Calculated properties

1. MgTaNbO6 (space group P-42_1m), biaxially strained by -3% in the (100) plane: DFT-PBEsol lattice constant c 8.890 Å, ρ 6.571 g cm⁻³, mean nearest-neighbour (NN) spacing 1.969 Å, min. Mg–1NN distance 2.057 Å, maximum distance from Mg to its first-shell neighbors 2.079 Å, strain along the (100) plane normal 3.393 %
2. rock-salt TiN (space group Fm-3m), at 9 GPa: DFT-PBEsol lattice parameter along the a axis 4.171 Å, ρ 5.663 g cm⁻³, mean nearest-neighbour (NN) spacing 2.086 Å, min. N–1NN distance 2.086 Å, maximum distance from N to its first-shell neighbors 2.086 Å, relative volume change -2.774 %; vs experiment: TiN (Fm-3m) at ambient pressure: density 5.43 g/cm³ (theoretical density); TiN (cubic, Fm-3m) at ambient pressure: a = 4.24 Å (298 K)
3. Ti2PtPdSi4 (space group Pm): revTPSS electronic density of states near the Fermi level (within about 0.2 eV) 0.421 states/eV per atom
4. Ti2PdNiSi4 (space group Pm), +3.6% [001] uniaxial strain, lateral dimensions fixed: DFT (r2SCAN) electronic density of states near the Fermi level (within about 0.2 eV) 0.441 states/eV per atom